DFT results

formula; symmetry; case; method; remark; result
LaMn3V4O12; C2/m; -; PBE+U; -; "density ρ 5.34 g/cc; DOS at the Fermi level 0.07 per eV per atom"
NaNi2SbO6; P312; -; r2SCAN+U; -; net magnetization 0.0 μB per atom
V3Ni20B6; Fm-3m; -; r²SCAN; -; ΔH_f -0.3 eV/atom
DyBO3; P212121; -; PBE; 4f moments left out; net magnetization 0.0 μB per atom
NaLaV2O6; P4mm; -; r2SCAN+U; -; "density ρ 5.35 g/cc; energy above the lowest-energy combination of other phases 40 meV per atom; DOS at the Fermi level 0.11 per eV per atom"
CrMgK2F6; P4/mmm, No. 123; element: Cr; r2SCAN+U+V (U and V by linear response); -; r2SCAN+U+V max. site moment 3.18 μ_B
Re5Nb12S2; I4/mmm, No. 139; -; r2SCAN+rVV10; -; "density ρ 11.09 g/cc; energy of cohesion 7.14 eV/atom; DOS at the Fermi level 0.38 per eV per atom"
C3H7O3Br; P1, No. 1; -; r²SCAN; -; mean atomic volume 12 Å3/atom
Ac2MnTcO6; Pmma; -; r²SCAN; -; "maximum local moment m_max 3.94 μ_B; saturation magnetization 0.00 T; energy change from FM to the most stable non-FM ordering -70 meV per magnetic atom"
Pa2CrBaCN4; Immm, No. 71; -; r²SCAN; -; bulk modulus B_0 176 GPa
ScHg2TlF6; Pmmm, No. 47; -; r2SCAN+rVV10; -; "density ρ 7.41 g/cc; energy above the lowest-energy combination of other phases 51 meV per atom; energy of cohesion 3.95 eV/atom"
Cu2ZnTcO6; P1; -; r²SCAN; -; calculated band gap E_g 0.3 eV